{"compound": "scandium ruthenium nitride (Sc7RuN8)", "space_group": "P4/mmm", "system": "pair in the far arrangement", "method": "DFT-r2SCAN", "shortest distance between the two Ru atoms [Å]": 4.452}
{"compound": "Ti4RuIr7Al4", "space_group": "C2/m", "system": "close pair", "method": "DFT-r2SCAN", "shortest distance between the two Ru atoms [Å]": 2.976}